Relaxed structures from a DFT study of AsH3 adsorbed on bare Ni(111)

They can include metastable forms and reference structures, such as a clean host or a free molecule. Learned potentials proposed many of the starting structures, and made any amorphous part.

A slab (AsH3Ni64, net moment 49.7 μB), relaxed in r2SCAN+rVV10 with the first 32 atoms held:
68
Lattice="9.8011 0 0 -4.9006 8.488 0 0 0 23" pbc="T T F"
Ni 0 1.415 5
Ni 2.45 1.415 5
Ni 4.901 1.415 5
Ni 7.351 1.415 5
Ni -1.225 3.537 5
Ni 1.225 3.537 5
Ni 3.675 3.537 5
Ni 6.126 3.537 5
Ni -2.45 5.659 5
Ni 0 5.659 5
Ni 2.45 5.659 5
Ni 4.901 5.659 5
Ni -3.675 7.781 5
Ni -1.225 7.781 5
Ni 1.225 7.781 5
Ni 3.675 7.781 5
Ni 1.225 0.707 7.001
Ni 3.675 0.707 7.001
Ni 6.126 0.707 7.001
Ni 8.576 0.707 7.001
Ni 0 2.829 7.001
Ni 2.45 2.829 7.001
Ni 4.901 2.829 7.001
Ni 7.351 2.829 7.001
Ni -1.225 4.951 7.001
Ni 1.225 4.951 7.001
Ni 3.675 4.951 7.001
Ni 6.126 4.951 7.001
Ni -2.45 7.073 7.001
Ni 0 7.073 7.001
Ni 2.45 7.073 7.001
Ni 4.901 7.073 7.001
Ni -1.212 2.11 8.991
Ni 1.235 2.11 8.991
Ni 3.688 2.114 8.991
Ni 6.141 2.111 8.991
Ni -2.437 4.237 8.991
Ni 0.012 4.236 8.99
Ni 2.465 4.24 8.989
Ni 4.912 4.24 8.991
Ni -3.666 6.36 8.991
Ni -1.212 6.358 8.991
Ni 1.241 6.36 8.991
Ni 3.688 6.368 9.003
Ni -2.441 8.48 8.99
Ni 0.017 8.479 8.992
Ni 2.47 8.477 9.002
Ni 4.906 8.474 9.002
Ni 0.03 1.417 10.966
Ni 2.473 1.403 10.977
Ni 4.919 1.404 10.978
Ni 7.361 1.42 10.966
Ni -1.205 3.528 10.977
Ni 1.246 3.525 10.976
Ni 3.696 3.522 10.976
Ni 6.147 3.524 10.978
Ni -2.426 5.645 10.978
Ni 0.018 5.644 10.977
Ni 2.462 5.63 10.965
Ni 4.931 5.63 10.968
Ni -3.634 7.768 10.967
Ni -1.204 7.768 10.977
Ni 1.227 7.769 10.967
Ni 3.696 7.769 11.065
As 3.699 7.77 13.322
H 9.064 0.506 14.074
H 4.531 6.759 14.076
H 2.41 7.561 14.081

A slab (AsH3Ni64, net moment 49.7 μB), relaxed in r2SCAN+rVV10 with the first 32 atoms held:
68
Lattice="9.8011 0 0 -4.9006 8.488 0 0 0 23" pbc="T T F"
Ni 0 1.415 5
Ni 2.45 1.415 5
Ni 4.901 1.415 5
Ni 7.351 1.415 5
Ni -1.225 3.537 5
Ni 1.225 3.537 5
Ni 3.675 3.537 5
Ni 6.126 3.537 5
Ni -2.45 5.659 5
Ni 0 5.659 5
Ni 2.45 5.659 5
Ni 4.901 5.659 5
Ni -3.675 7.781 5
Ni -1.225 7.781 5
Ni 1.225 7.781 5
Ni 3.675 7.781 5
Ni 1.225 0.707 7.001
Ni 3.675 0.707 7.001
Ni 6.126 0.707 7.001
Ni 8.576 0.707 7.001
Ni 0 2.829 7.001
Ni 2.45 2.829 7.001
Ni 4.901 2.829 7.001
Ni 7.351 2.829 7.001
Ni -1.225 4.951 7.001
Ni 1.225 4.951 7.001
Ni 3.675 4.951 7.001
Ni 6.126 4.951 7.001
Ni -2.45 7.073 7.001
Ni 0 7.073 7.001
Ni 2.45 7.073 7.001
Ni 4.901 7.073 7.001
Ni -1.213 2.115 8.991
Ni 1.24 2.111 8.991
Ni 3.688 2.111 8.99
Ni 6.136 2.111 8.99
Ni -2.436 4.24 8.99
Ni 0.011 4.24 8.99
Ni 2.463 4.237 8.991
Ni 4.912 4.237 8.989
Ni -3.659 6.36 8.99
Ni -1.212 6.368 9.003
Ni 1.234 6.361 8.991
Ni 3.688 6.358 8.991
Ni -4.884 8.48 8.991
Ni -2.431 8.476 9.001
Ni 0.005 8.475 9.002
Ni 2.459 8.48 8.99
Ni 0.018 1.404 10.979
Ni 2.46 1.419 10.966
Ni 4.931 1.418 10.965
Ni 7.373 1.404 10.978
Ni -1.205 3.522 10.978
Ni 1.246 3.525 10.978
Ni 3.696 3.528 10.976
Ni 6.146 3.525 10.975
Ni -2.438 5.631 10.965
Ni 0.03 5.63 10.968
Ni 2.474 5.645 10.977
Ni 4.918 5.645 10.976
Ni -3.674 7.77 10.967
Ni 1.265 7.769 10.967
Ni 3.696 7.768 10.978
Ni -1.205 7.769 11.064
As -1.205 7.781 13.321
H 3.74 0.602 14.072
H -0.095 7.09 14.076
H -2.36 7.168 14.078

A slab (AsH3Ni64, net moment 48.1 μB), relaxed in r2SCAN+rVV10 with the first 32 atoms held:
68
Lattice="9.8011 0 0 -4.9006 8.488 0 0 0 23" pbc="T T F"
Ni 0 1.415 5
Ni 2.45 1.415 5
Ni 4.901 1.415 5
Ni 7.351 1.415 5
Ni -1.225 3.537 5
Ni 1.225 3.537 5
Ni 3.675 3.537 5
Ni 6.126 3.537 5
Ni -2.45 5.659 5
Ni 0 5.659 5
Ni 2.45 5.659 5
Ni 4.901 5.659 5
Ni -3.675 7.781 5
Ni -1.225 7.781 5
Ni 1.225 7.781 5
Ni 3.675 7.781 5
Ni 1.225 0.707 7.001
Ni 3.675 0.707 7.001
Ni 6.126 0.707 7.001
Ni 8.576 0.707 7.001
Ni 0 2.829 7.001
Ni 2.45 2.829 7.001
Ni 4.901 2.829 7.001
Ni 7.351 2.829 7.001
Ni -1.225 4.951 7.001
Ni 1.225 4.951 7.001
Ni 3.675 4.951 7.001
Ni 6.126 4.951 7.001
Ni -2.45 7.073 7.001
Ni 0 7.073 7.001
Ni 2.45 7.073 7.001
Ni 4.901 7.073 7.001
Ni 7.358 -0.001 8.981
Ni -1.22 2.119 8.988
Ni 1.239 2.115 8.986
Ni 3.692 2.103 9.002
Ni 6.13 2.105 8.993
Ni -2.434 4.248 8.993
Ni 0.004 4.238 8.981
Ni 2.454 4.243 8.995
Ni 4.912 4.237 8.991
Ni -3.651 6.361 9.002
Ni -1.212 6.373 9.007
Ni 1.219 6.369 9.019
Ni 3.678 6.363 8.995
Ni -4.888 8.479 8.986
Ni -2.443 8.484 8.985
Ni 0 8.473 9.006
Ni 0.014 1.406 10.958
Ni 2.454 1.419 10.99
Ni 4.927 1.445 11.014
Ni 7.398 1.416 10.974
Ni -1.203 3.494 10.974
Ni 1.261 3.515 10.964
Ni 3.69 3.534 10.976
Ni 6.127 3.536 10.972
Ni -2.463 5.62 11.014
Ni 2.489 5.636 11.001
Ni 4.91 5.647 10.976
Ni -3.678 7.775 10.99
Ni 3.712 7.76 10.964
Ni 0.018 5.612 11.054
Ni -1.256 7.798 11.076
Ni 1.274 7.788 11.054
H 2.417 0.019 11.948
H 6.235 0.732 11.925
H -1.192 4.844 11.925
As 0.05 7.044 12.772

A slab (AsH3Ni64, net moment 39.3 μB), relaxed in rev-vdW-DF2 with the first 32 atoms held:
68
Lattice="9.8913 0 0 -4.9457 8.5661 0 0 0 23.2116" pbc="T T F"
Ni 0 1.428 5.046
Ni 2.472 1.428 5.046
Ni 4.946 1.428 5.046
Ni 7.419 1.428 5.046
Ni -1.236 3.57 5.046
Ni 1.236 3.57 5.046
Ni 3.709 3.57 5.046
Ni 6.182 3.57 5.046
Ni -2.473 5.711 5.046
Ni 0 5.711 5.046
Ni 2.473 5.711 5.046
Ni 4.946 5.711 5.046
Ni -3.709 7.853 5.046
Ni -1.236 7.853 5.046
Ni 1.236 7.853 5.046
Ni 3.709 7.853 5.046
Ni 1.236 0.714 7.065
Ni 3.709 0.714 7.065
Ni 6.182 0.714 7.065
Ni 8.655 0.714 7.065
Ni 0 2.855 7.065
Ni 2.472 2.855 7.065
Ni 4.946 2.855 7.065
Ni 7.419 2.855 7.065
Ni -1.236 4.997 7.065
Ni 1.236 4.997 7.065
Ni 3.709 4.997 7.065
Ni 6.182 4.997 7.065
Ni -2.473 7.138 7.065
Ni 0 7.138 7.065
Ni 2.473 7.138 7.065
Ni 4.946 7.138 7.065
Ni -1.23 2.141 9.077
Ni 1.239 2.141 9.077
Ni 3.713 2.138 9.078
Ni 6.188 2.138 9.078
Ni -2.467 4.281 9.075
Ni 0.005 4.29 9.091
Ni 2.476 4.281 9.075
Ni 4.95 4.281 9.078
Ni -3.701 6.422 9.077
Ni -1.223 6.416 9.091
Ni 1.232 6.416 9.091
Ni 3.711 6.422 9.076
Ni -4.941 8.563 9.077
Ni -2.467 8.56 9.077
Ni 0.004 8.562 9.075
Ni 2.476 8.56 9.077
Ni 0.004 1.422 11.077
Ni 2.478 1.425 11.076
Ni 4.951 1.428 11.075
Ni 7.424 1.424 11.076
Ni -1.24 3.553 11.068
Ni 1.251 3.551 11.067
Ni 3.717 3.564 11.076
Ni 6.184 3.564 11.075
Ni -2.485 5.708 11.067
Ni 2.495 5.707 11.067
Ni 4.95 5.708 11.076
Ni -3.708 7.851 11.077
Ni -1.24 7.864 11.067
Ni 1.248 7.863 11.067
Ni 3.716 7.851 11.077
Ni 0.005 5.708 11.176
As 0.02 5.697 13.446
H 1.119 4.956 14.199
H -1.164 5.115 14.21
H 0.115 7.012 14.211

A slab (AsH3Ni64, net moment 39.4 μB), relaxed in vdW-DF2 with the first 32 atoms held:
68
Lattice="10.2343 0 0 -5.1172 8.8632 0 0 0 24.0166" pbc="T T F"
Ni 0 1.478 5.221
Ni 2.558 1.478 5.221
Ni 5.118 1.478 5.221
Ni 7.676 1.478 5.221
Ni -1.279 3.693 5.221
Ni 1.279 3.693 5.221
Ni 3.837 3.693 5.221
Ni 6.397 3.693 5.221
Ni -2.558 5.909 5.221
Ni 0 5.909 5.221
Ni 2.558 5.909 5.221
Ni 5.118 5.909 5.221
Ni -3.837 8.125 5.221
Ni -1.279 8.125 5.221
Ni 1.279 8.125 5.221
Ni 3.837 8.125 5.221
Ni 1.279 0.738 7.31
Ni 3.837 0.738 7.31
Ni 6.397 0.738 7.31
Ni 8.955 0.738 7.31
Ni 0 2.954 7.31
Ni 2.558 2.954 7.31
Ni 5.118 2.954 7.31
Ni 7.676 2.954 7.31
Ni -1.279 5.17 7.31
Ni 1.279 5.17 7.31
Ni 3.837 5.17 7.31
Ni 6.397 5.17 7.31
Ni -2.558 7.386 7.31
Ni 0 7.386 7.31
Ni 2.558 7.386 7.31
Ni 5.118 7.386 7.31
Ni 0 0 9.389
Ni -1.276 2.218 9.388
Ni 1.277 2.218 9.387
Ni 3.837 2.215 9.391
Ni 6.397 2.215 9.391
Ni -2.557 4.432 9.386
Ni 0 4.448 9.419
Ni 2.557 4.432 9.386
Ni 5.117 4.432 9.391
Ni -3.834 6.648 9.387
Ni -1.264 6.639 9.419
Ni 1.265 6.638 9.418
Ni 3.834 6.648 9.388
Ni -2.557 8.859 9.388
Ni 0 8.861 9.386
Ni 2.558 8.859 9.388
Ni -1.295 3.676 11.446
Ni 1.291 3.674 11.443
Ni -2.586 5.908 11.443
Ni 2.58 5.908 11.446
Ni -1.293 8.148 11.446
Ni 1.286 8.147 11.442
Ni -0.003 1.475 11.459
Ni 2.556 1.478 11.459
Ni 5.115 1.484 11.459
Ni 7.674 1.478 11.46
Ni 3.84 3.692 11.46
Ni 6.389 3.692 11.459
Ni 5.114 5.91 11.459
Ni -3.843 8.128 11.46
Ni 3.838 8.127 11.459
Ni -0.003 5.91 11.628
As 0.002 5.906 14.023
H 0.685 4.778 14.798
H -1.315 5.878 14.799
H 0.636 7.06 14.802

A slab (AsH3Ni64, net moment 41.6 μB), relaxed in RPBE with the first 32 atoms held:
68
Lattice="10.0491 0 0 -5.0245 8.7028 0 0 0 23.5819" pbc="T T F"
Ni 0 1.451 5.126
Ni 2.512 1.451 5.126
Ni 5.025 1.451 5.126
Ni 7.537 1.451 5.126
Ni -1.256 3.627 5.126
Ni 1.256 3.627 5.126
Ni 3.768 3.627 5.126
Ni 6.281 3.627 5.126
Ni -2.512 5.802 5.126
Ni 0 5.802 5.126
Ni 2.512 5.802 5.126
Ni 5.025 5.802 5.126
Ni -3.768 7.978 5.126
Ni -1.256 7.978 5.126
Ni 1.256 7.978 5.126
Ni 3.768 7.978 5.126
Ni 1.256 0.725 7.178
Ni 3.768 0.725 7.178
Ni 6.281 0.725 7.178
Ni 8.793 0.725 7.178
Ni 0 2.901 7.178
Ni 2.512 2.901 7.178
Ni 5.025 2.901 7.178
Ni 7.537 2.901 7.178
Ni -1.256 5.076 7.178
Ni 1.256 5.076 7.178
Ni 3.768 5.076 7.178
Ni 6.281 5.076 7.178
Ni -2.512 7.252 7.178
Ni 0 7.252 7.178
Ni 2.512 7.252 7.178
Ni 5.025 7.252 7.178
Ni -1.246 2.174 9.218
Ni 1.261 2.174 9.218
Ni 3.776 2.171 9.218
Ni 6.289 2.171 9.219
Ni -2.503 4.348 9.216
Ni 2.518 4.348 9.216
Ni 5.032 4.347 9.218
Ni 0.008 4.36 9.239
Ni -3.757 6.523 9.218
Ni -1.237 6.516 9.239
Ni 1.252 6.515 9.239
Ni 3.772 6.523 9.218
Ni -5.017 8.698 9.218
Ni -2.503 8.694 9.218
Ni 0.008 8.696 9.216
Ni 2.518 8.694 9.218
Ni 0.011 1.441 11.243
Ni 2.523 1.444 11.243
Ni 5.035 1.448 11.242
Ni 7.548 1.444 11.243
Ni -1.255 3.605 11.235
Ni 1.278 3.604 11.236
Ni 3.783 3.617 11.243
Ni 6.288 3.617 11.242
Ni -2.521 5.795 11.235
Ni 2.542 5.794 11.236
Ni 5.035 5.795 11.243
Ni -3.761 7.973 11.244
Ni -1.255 7.988 11.235
Ni 1.275 7.987 11.235
Ni 3.782 7.973 11.243
Ni 0.01 5.796 11.385
As 0.021 5.791 13.701
H 1.124 5.066 14.469
H -1.149 5.209 14.491
H 0.112 7.103 14.477

A slab (AsH3Ni64, net moment 37 μB), relaxed in rev-vdW-DF2 with the first 32 atoms held:
68
Lattice="9.8913 0 0 -4.9457 8.5661 0 0 0 23.2116" pbc="T T F"
Ni 0 1.428 5.046
Ni 2.472 1.428 5.046
Ni 4.946 1.428 5.046
Ni 7.419 1.428 5.046
Ni -1.236 3.57 5.046
Ni 1.236 3.57 5.046
Ni 3.709 3.57 5.046
Ni 6.182 3.57 5.046
Ni -2.473 5.711 5.046
Ni 0 5.711 5.046
Ni 2.473 5.711 5.046
Ni 4.946 5.711 5.046
Ni -3.709 7.853 5.046
Ni -1.236 7.853 5.046
Ni 1.236 7.853 5.046
Ni 3.709 7.853 5.046
Ni 1.236 0.714 7.065
Ni 3.709 0.714 7.065
Ni 6.182 0.714 7.065
Ni 8.655 0.714 7.065
Ni 0 2.855 7.065
Ni 2.472 2.855 7.065
Ni 4.946 2.855 7.065
Ni 7.419 2.855 7.065
Ni -1.236 4.997 7.065
Ni 1.236 4.997 7.065
Ni 3.709 4.997 7.065
Ni 6.182 4.997 7.065
Ni -2.473 7.138 7.065
Ni 0 7.138 7.065
Ni 2.473 7.138 7.065
Ni 4.946 7.138 7.065
Ni -1.234 2.14 9.081
Ni 1.242 2.14 9.078
Ni 3.712 2.133 9.07
Ni 6.19 2.135 9.076
Ni -2.464 4.288 9.082
Ni 0.005 4.28 9.081
Ni 2.479 4.279 9.075
Ni 4.954 4.279 9.072
Ni -3.695 6.421 9.081
Ni -1.22 6.424 9.099
Ni 1.233 6.414 9.08
Ni 3.71 6.42 9.077
Ni -4.935 8.56 9.077
Ni -2.461 8.561 9.082
Ni 0.001 8.557 9.08
Ni 2.478 8.564 9.072
Ni 0.008 1.42 11.066
Ni 2.472 1.442 11.07
Ni 7.434 1.419 11.087
Ni 4.953 1.481 11.1
Ni -1.241 3.533 11.094
Ni 1.263 3.537 11.098
Ni 3.732 3.566 11.071
Ni 6.186 3.567 11.072
Ni -2.477 5.697 11.135
Ni 2.513 5.702 11.097
Ni 4.949 5.7 11.065
Ni 1.303 7.821 11.086
Ni 3.733 7.845 11.07
Ni -3.72 7.855 11.092
Ni 0.031 5.686 11.158
Ni -1.244 7.856 11.18
H -1.25 4.947 12.012
H 1.305 4.967 12.02
H -2.515 7.14 12.034
As 5.098 0.062 12.838

A slab (AsH3Ni64, net moment 37.4 μB), relaxed in vdW-DF2 with the first 32 atoms held:
68
Lattice="10.2343 0 0 -5.1172 8.8632 0 0 0 24.0166" pbc="T T F"
Ni 0 1.478 5.221
Ni 2.558 1.478 5.221
Ni 5.118 1.478 5.221
Ni 7.676 1.478 5.221
Ni -1.279 3.693 5.221
Ni 1.279 3.693 5.221
Ni 3.837 3.693 5.221
Ni 6.397 3.693 5.221
Ni -2.558 5.909 5.221
Ni 0 5.909 5.221
Ni 2.558 5.909 5.221
Ni 5.118 5.909 5.221
Ni -3.837 8.125 5.221
Ni -1.279 8.125 5.221
Ni 1.279 8.125 5.221
Ni 3.837 8.125 5.221
Ni 1.279 0.738 7.31
Ni 3.837 0.738 7.31
Ni 6.397 0.738 7.31
Ni 8.955 0.738 7.31
Ni 0 2.954 7.31
Ni 2.558 2.954 7.31
Ni 5.118 2.954 7.31
Ni 7.676 2.954 7.31
Ni -1.279 5.17 7.31
Ni 1.279 5.17 7.31
Ni 3.837 5.17 7.31
Ni 6.397 5.17 7.31
Ni -2.558 7.386 7.31
Ni 0 7.386 7.31
Ni 2.558 7.386 7.31
Ni 5.118 7.386 7.31
Ni -1.276 2.216 9.393
Ni 1.286 2.216 9.389
Ni 3.844 2.204 9.383
Ni 6.402 2.207 9.39
Ni -2.548 4.439 9.397
Ni 0.006 4.429 9.391
Ni 2.565 4.428 9.387
Ni 5.127 4.428 9.381
Ni -3.821 6.644 9.395
Ni -1.261 6.65 9.418
Ni 1.275 6.639 9.398
Ni 3.836 6.642 9.39
Ni -5.105 8.856 9.391
Ni -2.545 8.855 9.396
Ni 0 8.852 9.401
Ni 2.562 8.859 9.386
Ni 0.009 1.47 11.447
Ni 2.553 1.5 11.442
Ni 3.866 3.688 11.45
Ni 5.115 5.895 11.444
Ni 5.126 1.536 11.509
Ni 7.7 1.473 11.458
Ni -1.29 3.649 11.48
Ni 1.312 3.653 11.485
Ni 6.395 3.689 11.451
Ni -2.568 5.893 11.531
Ni 0.034 5.877 11.544
Ni 2.603 5.903 11.486
Ni -3.857 8.13 11.481
Ni 1.351 8.097 11.492
Ni 3.862 8.118 11.452
Ni -1.287 8.137 11.602
H -1.293 5.114 12.362
H 1.352 5.136 12.373
H -2.613 7.39 12.393
As 5.28 0.07 13.283

A slab (AsH3Ni64, net moment 39.8 μB), relaxed in RPBE with the first 32 atoms held:
68
Lattice="10.0491 0 0 -5.0245 8.7028 0 0 0 23.5819" pbc="T T F"
Ni 0 1.451 5.126
Ni 2.512 1.451 5.126
Ni 5.025 1.451 5.126
Ni 7.537 1.451 5.126
Ni -1.256 3.627 5.126
Ni 1.256 3.627 5.126
Ni 3.768 3.627 5.126
Ni 6.281 3.627 5.126
Ni -2.512 5.802 5.126
Ni 0 5.802 5.126
Ni 2.512 5.802 5.126
Ni 5.025 5.802 5.126
Ni -3.768 7.978 5.126
Ni -1.256 7.978 5.126
Ni 1.256 7.978 5.126
Ni 3.768 7.978 5.126
Ni 1.256 0.725 7.178
Ni 3.768 0.725 7.178
Ni 6.281 0.725 7.178
Ni 8.793 0.725 7.178
Ni 0 2.901 7.178
Ni 2.512 2.901 7.178
Ni 5.025 2.901 7.178
Ni 7.537 2.901 7.178
Ni -1.256 5.076 7.178
Ni 1.256 5.076 7.178
Ni 3.768 5.076 7.178
Ni 6.281 5.076 7.178
Ni -2.512 7.252 7.178
Ni 0 7.252 7.178
Ni 2.512 7.252 7.178
Ni 5.025 7.252 7.178
Ni -1.253 2.173 9.226
Ni 1.263 2.174 9.222
Ni 3.773 2.166 9.212
Ni 6.289 2.167 9.219
Ni 0.006 4.349 9.222
Ni 2.519 4.346 9.216
Ni 5.035 4.346 9.213
Ni -2.502 4.357 9.224
Ni -3.751 6.522 9.223
Ni -1.237 6.528 9.242
Ni 1.253 6.517 9.223
Ni 3.77 6.522 9.22
Ni -5.012 8.695 9.221
Ni -2.498 8.696 9.225
Ni 0.002 8.692 9.221
Ni 2.518 8.699 9.216
Ni 0.011 1.441 11.234
Ni 2.514 1.466 11.239
Ni 3.796 3.621 11.239
Ni 6.287 3.623 11.239
Ni 5.03 5.789 11.233
Ni 3.795 7.968 11.238
Ni 7.555 1.439 11.258
Ni 5.034 1.5 11.277
Ni -1.258 3.593 11.265
Ni 1.289 3.595 11.27
Ni -2.507 5.79 11.311
Ni 0.036 5.767 11.339
Ni 2.552 5.787 11.268
Ni 1.324 7.945 11.262
Ni -3.773 7.975 11.264
Ni -1.261 7.981 11.367
H -1.272 5.026 12.179
H 1.326 5.043 12.188
H -2.553 7.255 12.203
As 5.187 0.065 13.028
